Calculated properties

When chalcopyrite cadmium silicon phosphide (biaxial ε∥ = -0.75%, (001) plane) is calculated with HSE06, the strain component in the direction normal to (001) is 0.887 %.
We ran PBEsol on trigonal In3Ni4SbSn2 (P3m1) (biaxial ε∥ = -2.4%, (0001) plane) and found that its volume per atom is 18 A^3/atom.
We ran AM05 on cubic rubidium oxide (Fm-3m) (lattice fixed to that of K2O) and found that its νH is 0.357, its polycrystalline longitudinal sound velocity is 3.890 km s⁻¹, its aggregate shear-wave velocity VS is 1.833 km s⁻¹ and its ΘD (elastic) is 219.6 K.
We ran r²SCAN on orthorhombic Ag3PSe4 (Pmn21) and found that its volume per atom is 24 A^3/atom.
When cubic Ge2O6SnTi (Fm-3m) is calculated with HSEsol, the computed band gap Eg is 3.0 eV.
When rhombohedral BaNiO8Se2 (R-3) is calculated with MS0, the volume per atom is 14 A^3/atom.
We ran r²SCAN on orthorhombic CoSiTi (Pnma) (under biaxial strain of -2.4% in the (001) plane, other dimensions fixed) (remark: doubtful) and found that its energy relative to the unstrained structure is 22.14 meV atom⁻¹.
When cubic Ca3GeO5 (P-43m) is calculated with rigid-ion Morse (force field), the bulk modulus K is 93 GPa.
When TiCrIrZn (F-43m) (-3% uniaxial strain along [001], other dimensions held) is calculated with rSCAN, the magnetic moment is 0.7 μB/atom.
When monoclinic Rh7Sn3 (C2/m) (-3% [010] uniaxial strain) is calculated with r²SCAN, the lattice constant a is 14.44 Å, the unit cell dimension b is 3.925 Å, the c lattice constant is 5.634 Å, the ρ is 11.61 g/cm^3, the ⟨dNN⟩ is 2.702 Å and the shortest center-to-vertex distance in the Sn coordination polyhedron is 2.657 Å.
When Cs2ThI6 (Fm-3m) is calculated with MACE-MPA-0 (machine-learned potential), the polycrystalline longitudinal sound velocity is 1.534 km s⁻¹, the aggregate shear-wave velocity VS is 0.843 km s⁻¹ and the ΘD (elastic) is 75.20 K.
We ran LDA on K2RuCl6 (P-3m1) and found that its volume per atom is 23 A^3/atom.
We ran r²SCAN on triclinic iron(III) niobate (P-1) and found that its magnetic moment is 0.0 μB/atom.
When cesium silver bismuth chloride double perovskite (biaxial ε∥ = -2.25%, (001) plane) is calculated with SevenNet-0 (machine-learned potential), the energy relative to the unstrained structure is 2.826 meV atom⁻¹ and the average of the two in-plane principal stresses (tension taken as positive) is -0.720 GPa.
When orthorhombic Ir10TaTi (Pmmm) is calculated with LDA, the DOS within ~0.4 eV of EF is 0.772 states/eV per atom.
When NiAuSn4 (P4/mmm) (on the lattice of NiAuIn4) is calculated with SCAN, the DOS within ~0.2 eV of EF is 0.358 states/eV per atom.
When hexagonal Ni3PdSi2 (P-6m2) (lattice fixed to that of CoNi3Si2) is calculated with PBEsol, the computed band gap Eg is 0.0 eV.
When tetragonal Ag2Hg5V (I4/mmm) is calculated with GAM, the magnetic moment is 0.4 μB/atom.
When monoclinic PdPt2Se5Te (Cm) is calculated with r²SCAN (remark: doubtful: it relaxed to a cell whose proportions differ from the given one's by over 8%), the formation enthalpy is -0.4 eV per atom.
We ran HSE06 on orthorhombic Al4CoNi2Pt (Amm2) (remark: doubtful: it includes the strain energy of another functional's geometry) and found that its formation enthalpy is -0.8 eV per atom.
When W2Mo2Se3Te5 (P3m1) is calculated with rev-vdW-DF2, the computed direct gap Eg,dir is 0.792 eV.
When Pd5Cu3 (C2/m) is calculated with rev-vdW-DF2 (remark: doubtful: it includes the strain energy of another functional's geometry), the ΔE relative to P4/mmm is 83.00 meV atom⁻¹.
When hexagonal AlCu2Nb (P63/mmc) is calculated with SOGGA, the formation enthalpy is -0.1 eV per atom.
When trigonal Al3Ni2Rh (P3m1) is calculated with r²SCAN, the elastic stiffness c33 is 351.0 GPa, the elastic stiffness c44 is 64.50 GPa, the νH is 0.299, the polycrystalline longitudinal sound velocity is 6.331 km s⁻¹, the aggregate shear-wave velocity VS is 3.390 km s⁻¹ and the ΘD (elastic) is 478.4 K.
We ran PBEsol on CaF2 (Fm-3m) (-3% biaxial strain in the (110) plane) and found that its average electron effective mass is 0.55 m_e.
When monoclinic Ag2SbSe4Sn (P2/m) (biaxial ε∥ = -3.6%, (001) plane) is calculated with PET-MAD-S 1.6 (machine-learned potential), the energy relative to the unstrained structure is 15.09 meV atom⁻¹ and the average of the two in-plane principal stresses (tension taken as positive) is -2.981 GPa.
When orthorhombic Ga2IrO6 (Pnnm) is calculated with PBEsol, the computed band gap Eg is 0.0 eV.
We ran HSE06 on orthorhombic CoPdSi2Zr (F222) and found that its formation enthalpy is -0.7 eV per atom.
When trigonal HfSe2Te2Zr (P-3m1) is calculated with rMS-RPBEl, the DOS within ~0.2 eV of EF is 0.252 states/eV per atom.
We ran PBEsol on tetragonal Co3Cu2Ni (P4mm) (biaxial ε∥ = +0.5%, (001) plane) and found that its magnetic moment is 0.9 μB/atom.
When rhombohedral Ag2BiCl6K (R-3) is calculated with r²SCAN, the average electron effective mass is 1.01 m_e.
When tetragonal Li3Sc4Zn (P4/mmm) is calculated with MACE-MPA-0 (machine-learned potential), the elastic stiffness c44 is 30.74 GPa, the νH is 0.263, the polycrystalline longitudinal sound velocity is 5.034 km s⁻¹, the aggregate shear-wave velocity VS is 2.857 km s⁻¹ and the ΘD (elastic) is 345.7 K.